Computed values

| formula | system | theory | remark | result |
|---|---|---|---|---|
| amorphous Ta2O5 with a surface OH density of 4.7 nm⁻² | Mo atom (bonded to 2 O and 2 Cl, and to 2 O of the surface) of intact adsorbed MoO2Cl2, θ = 0.79 nm⁻² | r2SCAN+rVV10 | one small patch, and a learned potential made the glass; the surface is metastable, as it has a lower form | shortest bond length Mo-O 1.66 Å; longest bond length Mo-O 1.77 Å; shortest bond length Mo-Cl 2.36 Å; longest bond length Mo-Cl 2.42 Å; shortest bond length Mo-O (to the surface) 2.05 Å; longest bond length Mo-O (to the surface) 2.39 Å |
| clean wurtzite ZnO(10-10) | Mo atom (in ClMoO2; bonded to 2 O and Cl, and to 2 O of the surface) of reacted MoO2Cl2 (split into ClMoO2 (on O and Zn) and Cl (on Zn)), θ = 0.75 nm⁻² | r2SCAN+rVV10 | other products may be lower | shortest bond length Mo-O 1.67 Å; longest bond length Mo-O 1.78 Å; bond length Mo-Cl 2.65 Å; shortest bond length Mo-O (to the surface) 1.88 Å; longest bond length Mo-O (to the surface) 1.94 Å; height above the adsorbate-free surface's top heavy atom 1.3 Å |